DFT results

| crystal | case | functional | remark | (+1/0) charge transition level above the VBM of amorphous In2O3 [eV] |
|---|---|---|---|---|
| an O vacancy with added S near the interface of amorphous HfO2 on amorphous In2O3 | 2.0 Å into the amorphous HfO2 from interface 1 | HISS | one site in one model; a metastable level in HSE06; the same calculation in HSE06 missed its lab check | 2.06 |